DFT results

r2SCAN predicts that RbNaZnO2 in C2/c, no. 15 has a calculated band gap of 2.43 eV.
r2SCAN predicts that CrB-type YGe in Cmcm, no. 63 (biaxially strained by -1.6% in the (001) plane) has a density of states within about 0.2 eV of the Fermi level of 0.479 states/eV per atom, a mean Fermi velocity of 4.765 10⁵ m/s, an energy relative to the unstrained cell of 6.856 meV/atom and a mean in-plane stress, positive in tension of -3.140 GPa.
WC gives CsCl-type CaPd in Pm-3m a density of states within about 0.2 eV of the Fermi level of 0.399 states/eV per atom.
r2SCAN gives ordered Ga0.5Al0.5N in P4/mmm, no. 123 (-1.5% [100] uniaxial strain) a lowest optical phonon at the zone centre (negative if imaginary) of 242.6 cm⁻¹, a mean lattice thermal conductivity at 300 K of 29.85 W/(m K), a lattice thermal conductivity across the c axis at 300 K of 32.04 W/(m K), a lattice thermal conductivity along the c axis at 300 K of 25.48 W/(m K) and a mean lattice thermal conductivity at 300 K with a single isotope of each element of 30.10 W/(m K).
r²SCAN+D3(BJ)-ATM predicts that Ba2LuO3F in P4/nmm, no. 129 has a calculated band gap of 3.47 eV.
r²SCAN-L predicts that Hg3S2Te in P3m1, no. 156 has a volume of 29.8 Å³ per atom.
HSEsol predicts that ordered Mg0.5Zn0.5BeSe2 in P-42m, no. 111 has a calculated smallest direct gap of 3.503 eV and a hole mass (harmonic mean over directions) of 0.388 m_e.
PBEsol gives NbWAu2 in Pmmm, no. 47 (remark: without LO-TO splitting) a highest zone-center phonon frequency of 198 cm⁻¹.
r2SCAN gives Ba2CaPbSe4 in P2/m, no. 10 a static dielectric constant of 19.1.
PBEsol gives CsLiZnTe2 in I-4m2, no. 119 a mean electron effective mass of 0.18 electron masses.
r2SCAN gives SrCaMgS3 in C2/c a lowest optical phonon at the zone centre (negative if imaginary) of -81.62 cm⁻¹.
PET-OMat-S (machine-learned potential) predicts that TaIr in Pnma, no. 62 has a bulk modulus of 246 GPa.
GFN1-xTB (tight binding) predicts that SnGeSi in C2/m (-0.8% biaxial strain in the (100) plane) (remark: without LO-TO splitting) has a highest zone-center phonon frequency of 459 cm⁻¹.
HSE06 predicts that half-Heusler HfPtGe (+2.4% [001] uniaxial strain) has a volume of 19.4 Å³ per atom.
HSE06 predicts that ordered PtSe0.5S0.5 in Fmmm, no. 69 (-0.75% [100] uniaxial strain) (remark: without LO-TO splitting) has a highest zone-center phonon frequency of 408 cm⁻¹.
r2SCAN predicts that Mg5Au in P4/mmm, no. 123 (keeping the Mg5Ni lattice) has a mean distance to the nearest neighbour of 2.913 Å and a mean distance from the Au site to its 8 nearest neighbours of 2.758 Å.